At the r²SCAN+U+rVV10 level, MnCuKCl$_{6}$ (C2) shows an atomic volume of 25.8 Å^3/atom.
According to DFT (r2SCAN), Ga$_{9}$Au$_{5}$Cs (P6$_{3}$/mmc) has an atomic volume of 20.8 Å^3/atom.
According to DFT (r2SCAN), VNb$_{2}$Ti$_{2}$B$_{6}$ (Cmmm) has an atomic volume of 10.1 Å^3/atom.
According to DFT (r2SCAN), Rb3Sr2RhO6 (C2/m) has an atomic volume of 17.1 Å^3/atom.